Computed values

r2SCAN ΔSCF on r2SCAN+rVV10 geometries run on bare Mo(110), surface Mo atom (bonded to 10 Mo, and to C and Mo of the adsorbate; level with the adsorbate-free surface's top heavy atom) beside the adsorbed product of the step Mo(CO)6 → Mo(CO)5* + CO*, coverage 0.89 per nm² (remark: its lab check passed, but had no case like this; the product may have lower forms) finished: binding energy Eb of the molybdenum 3d5/2 level with respect to the Fermi energy after calibration to one experimental line = 227.70 eV, Mo 3d5/2 chemical shift referenced to the substrate's own Mo 3d5/2 line = -0.20 eV, initial-state contribution to the Mo 3d5/2 core-level shift relative to the substrate peak = -0.17 eV, final-state component of the Mo 3d5/2 CLS (referenced to the substrate line) = -0.03 eV
transition-state theory on optB88-vdW//r2SCAN+rVV10 (no better than guessing on published processes) run on pair of bare Ru(0001) and, as its reference, amorphous Ta2O5 with 4.7 OH/nm², initial uptake of (2,4-dimethylpentadienyl)(ethylcyclopentadienyl)ruthenium with no inhibitor, at 10 Pa precursor (remark: r2SCAN+rVV10 missed its lab check on sticking probabilities; first steps on ideal surfaces, not a film's selectivity; one patch of a glass that a learned potential made; the limits are for a further step that takes 1 s or no time; the slab has a lower form; this approach missed its lab check on selectivity; uptake on Ru(0001) may be too high; uptake on Ta2O5 may be too low) finished: minimum log10 ratio of the uptake rate on Ru(0001) to that on Ta2O5 at 150 °C = 0.0, minimum log10 ratio of the uptake rate on Ru(0001) to that on Ta2O5 at 250 °C = 2.7, minimum log10 ratio of the uptake rate on Ru(0001) to that on Ta2O5 at 350 °C = 3.0, upper bound on log10 of the uptake-rate ratio, Ru(0001) to Ta2O5, at 150 °C = 5.5, upper bound on log10 of the uptake-rate ratio, Ru(0001) to Ta2O5, at 250 °C = 6.4, upper bound on log10 of the uptake-rate ratio, Ru(0001) to Ta2O5, at 350 °C = 5.3